Nb2RuB2 in Immm | DFT-r2SCAN | resistivity–mean free path product along the worst axis 13.6 ×10⁻¹⁶ Ω m² | spin polarisation of the current 4 %
La3Y2Mg in P4/mmm | DFT-r2SCAN | resistivity–mean free path product along the worst axis 70.1 ×10⁻¹⁶ Ω m² | spin polarisation of the current 27 %